Simulation summary

monoclinic zirconium dioxide, C–Ge complex (C(O)–Ge(Zr)), charge +4, at a 3-fold site of O, C1 symmetry; RPBE at r²SCAN's lattice; mean distance from C to 2 O neighbours (for the defect's C): 1.279 Å
HfO2 (Pca21), C on O's site, charge +2, at a 4-fold site of O, C1 symmetry; PBEsol at r²SCAN's lattice; mean distance from C to 2 O neighbours (for the defect's C): 1.484 Å
alpha-aluminum oxide, C–Y complex (C(O)–Y(Al)), charge +3, C1 symmetry; HSE06 at r²SCAN's lattice; mean distance from C to 2 O neighbours (for the defect's C): 1.404 Å
HZO (Pc, no. 7), C–Ti complex (C(O)–Ti(Hf)), polar orthorhombic phase, Hf and Zr in alternate (001) planes, charge +2, at a 3-fold site of O, C1 symmetry; r2SCAN meta-GGA; mean distance from C to 2 O neighbours (for the defect's C): 1.467 Å; net spin moment: 0 μB